Simulation summary

Formula	Case	Functional	Remark	Result
amorphous oxide with a metal composition of In:Ga:Zn = 4:2:3	In atom (with a share of the trapped electrons; neighbours O at 2.10, 2.13, 2.16 and 2.24 Å; nearest metal In at 2.83 Å; 2.65 Å from the defect) at interstitial H (charge -1; as a hydroxyl; nearest metals Zn at 2.4 Å, In at 2.7 Å, In at 2.8 Å, In at 2.8 Å and Ga at 3.4 Å)	HSE06 ΔSCF on r2SCAN geometries	not checked against measurements; a learned potential made the glass; it may ionize in a larger cell; metals trap two of the electrons, and in HSE06 such forms are almost never as stable as charge +1; includes a lasting rearrangement of the glass; without the cell's charged background, about 0.2 eV higher per unit of positive charge	core-level In 3d binding-energy shift (relative to its element's mean in the defect-free film) -0.16 eV
the reaction Co(tmeda)Cl2* + Si* → Co(tmeda)Cl* + SiCl* on Co/Si-terminated CoSi2(110)	tmeda: tetramethylethylenediamine	r2SCAN+rVV10//rev-vdW-DF2	this method puts whole depositions too far uphill	reaction energy (each species adsorbed separately) -1.18 eV
H<sub>2</sub>O* on Al/Cu-terminated η2-CuAl(001), Miller indices in the b < c < a setting	-	RPBE//rev-vdW-DF2	the same calculation in rev-vdW-DF2 missed its lab check	adsorption energy (negative if bound) -0.42 eV
isolated W adatom on Ir(111) under 1.5% biaxial compressive strain	-	transition-state theory on r2SCAN+rVV10	not checked against measurements	rate per path of hopping in the easiest direction (25 °C) 48 s⁻¹; rate per path of hopping in the easiest direction (100 °C) 7100 s⁻¹; rate per path of hopping in the easiest direction (250 °C) 2.1e+06 s⁻¹; rate per path of hopping in the easiest direction (400 °C) 5e+07 s⁻¹